DFT results

Calculations on random substitution of aluminum by germanium in Al3Sc in #221 (2.9 defects per 100 lattice sites, i.e. 4% of the Al sublattice) with LDA on PBEsol geometries yield a g(EF), electronic density of states per atom at the Fermi level of 0.36 states/(eV atom).

With PBEsol ΔSCF on r2SCAN+rVV10 geometries, we obtain for a C atom (in C3H9Si; bonded to 3 H and Si, and to Al of the surface) of the adsorbed product of the step SiMe3(NMe2) → SiMe3* + NMe2* on clean AlN(10-10) (surface concentration Γ = 1.08 nm⁻²) (remark: not checked against measurements; the product may have lower forms) a C 1s core-level shift (CLS) from the C site with 3 H and one Si as nearest neighbors in an isolated DMATMS molecule of -0.04 eV.